{"formula": "MgCoSi", "sg": "Pnma", "case": "(101) surface", "xc": "RPBE", "adsorption energy of atomic nitrogen at the GGA-RPBE level [eV]": 0.05}
{"formula": "ScTi2Ru4Bi", "sg": "I4/mmm", "xc": "RPBE", "adsorption energy of atomic nitrogen at the GGA-RPBE level [eV]": -1.16}
{"formula": "KEuCo4P4 (010)", "sg": "Cmmm", "xc": "RPBE", "adsorption energy of atomic nitrogen at the GGA-RPBE level [eV]": -0.50}
{"formula": "YNi4Ge", "sg": "P6222", "case": "(10-10) surface", "xc": "RPBE", "adsorption energy of atomic nitrogen at the GGA-RPBE level [eV]": -0.93}